{"formula": "tetragonal Zr3Si (100)/tetragonal MgGeP2 (100) contact", "xc": "r2SCAN+rVV10 with HSE06 band edges", "remark": "this method failed a lab check: a barrier's change between two metals on one substrate", "electron barrier [eV]": 1.18, "hole barrier [eV]": 0.91}
{"formula": "hexagonal PbI2 (0001) [4H polytype] with a cubic PrMg (100) overlayer", "xc": "r2SCAN+rVV10", "remark": "this method failed a lab check: work of separation", "work of separation [J/m²]": 1.21}
{"formula": "tetragonal Sn (101) with an orthorhombic V6Si5 (011) overlayer", "xc": "r2SCAN+rVV10", "work of separation [J/m²]": 2.00, "shortest distance across [Å]": 2.60, "contact potential [eV]": -0.20}
{"formula": "a-Hf0.8Nb0.2O1.8N0.2/4H-SiC insulator-semiconductor interface", "xc": "dielectric-dependent PBE0", "remark": "a learned potential made the glass", "theoretical insulator gap [eV]": 4.902}